Simulation summary

At the r2SCAN+rVV10 level, the reaction O-H* + Ir(MeCp)(chd) → O-Ir(chd)* + MeCpH (Ir(MeCp)(chd) = (1,3-cyclohexadiene)(methylcyclopentadienyl)iridium) at a full inhibitor layer of (dimethylamino)trimethylsilane (bound by SiMe3(NMe2) + H* → SiC3H9* + C2H7N; 0.7 per nm²) on methylated a-SiO₂ (SiOCH model) with 2.8 Si-CH₃ and 1.4 OH per nm² (1.45 nm² cell) (remark: one patch of a glass that a learned potential made; the slab may have a lower form) shows a q_Bader of the reacting O atom at the transition state of -1.42 e, a q_Bader of the reacting H atom at the transition state of 0.45 e, a q_Bader of the reacting Ir atom at the transition state of 0.66 e and a q_Bader of the reacting C atom at the transition state of -0.20 e.
According to rev-vdW-DF2//r2SCAN+rVV10, the reaction [C5H7O2]* + HfCpCl3 → Cl* + [C5H7O2]Hf(C5H5)Cl2* (HfCpCl3 = trichloro(cyclopentadienyl)hafnium) at a full inhibitor layer of acetylacetone (enol) (bound by Hacac + OH* → C5H7O2* + H2O; 3.3 per nm²), less one molecule per cell, on a-HfO₂ with a surface OH coverage of 6.7 per nm² (1.19 nm² cell) (remark: not checked against measurements; a higher saddle may lie on the way; an unconfirmed saddle; one patch of a glass that a learned potential made) has an apparent activation energy relative to the separated reactants of 0.65 eV and a barrier height measured from the adsorbed state of 1.09 eV.
At the r2SCAN+rVV10 level, the reaction Mo(cht)(CO)3 → C10H7MoO3* + H* (by C-H scission; Mo(cht)(CO)3 = tricarbonyl(cycloheptatriene)molybdenum) at a full inhibitor layer of ethanol (bound by EtOH → C2H5O* + ½ H2; 6.7 per nm²), less one molecule per cell, on bare W(110) surface (1.48 nm² cell) (remark: not checked against measurements; the inhibitors move aside, over an unknown barrier; the reference layer relaxed to a lower form) shows an energy change of reaction from isolated reactants to adsorbed products of 0.63 eV.
According to r2SCAN+rVV10, the reaction RuCpEt(CO)2 → Ru(C5H5)(CO)2* + Et* (RuCpEt(CO)2 = dicarbonyl(cyclopentadienyl)(ethyl)ruthenium) on clean TiN(100) surface (1.16 nm² cell) (remark: a structure isn't fully relaxed) has a q_Bader of the reacting Ru atom at the transition state of 0.76 e and a q_Bader of the reacting C atom at the transition state of -0.33 e.
At the transition-state theory on optB88-vdW//r2SCAN+rVV10 level, the reaction [C8H19O3P]* + Ru(tmm)(CO)3 → [C8H19O3P]Ru(tmm)(CO)2* + CO (Ru(tmm)(CO)3 = tricarbonyl(trimethylenemethane)ruthenium) at a full inhibitor layer of octylphosphonic acid (bound by OctPO3H2 → PC8H18O3* + ½ H2; 5.7 per nm²) on bare Ru(0001) surface (1.57 nm² cell, gas at 10 Pa) (remark: not checked against measurements; a structure isn't fully relaxed; an inhibitor lifts off the surface, over an unknown barrier; from a constrained structure, not a true saddle; with estimated vibrations) shows an activation energy for reaction out of the adsorbed state from the Arrhenius equation at 250 °C of 3.92 eV, a log10 of the rate constant from the adsorbed state in s⁻¹ at 250 °C of -25.3 and a log10 of the fraction of impinging molecules that react at 250 °C of -39.5.
At the rev-vdW-DF2//r2SCAN+rVV10 level, the reaction Ru(tmm)(CO)3 → Ru(tmm)(CO)2* + CO* (Ru(tmm)(CO)3 = tricarbonyl(trimethylenemethane)ruthenium) at a full inhibitor layer of HCOOH (bound by HCOOH → CHO2* + ½ H2; 6.7 per nm²), less one molecule per cell, on bare Cu(111) surface (1.48 nm² cell) (remark: not checked against measurements; from a constrained structure, not a true saddle; the inhibitors move aside, over an unknown barrier; the top may be a constrained point on the way into the layer) shows an apparent activation energy relative to the separated reactants of 0.85 eV, a barrier height measured from the adsorbed state of 1.49 eV and an ETS(inhibited) − ETS(uninhibited), each at its best site of 0.90 eV.